Computed values

With hybrid DFT (HSE06), we obtain for an O atom (bonded to 2 Si at 1.59 to 1.77 Å with an angle of 157°; 3.6 Å from the defect's centre; 1.9 Å into the amorphous SiO2 from the interface) at an O dangling bond (backed by one Si) (charge -1; 2.6 Å into the amorphous SiO2 from the interface) in a stack of SiO2 on Si(001) (model 2) (remark: one small model of the interface) a ground-state IAO charge of O of -0.94 e.